Calculated properties

According to r2SCAN disordered spins, Fe2VO5 [C2/c] (transition: Néel) has a Néel temperature in the mean-field approximation from disordered local moments of 581 K.
According to r2SCAN disordered spins, Cd3IrO6 [Ia-3] (transition: Néel) has a Néel temperature in the mean-field approximation from disordered local moments of 407 K.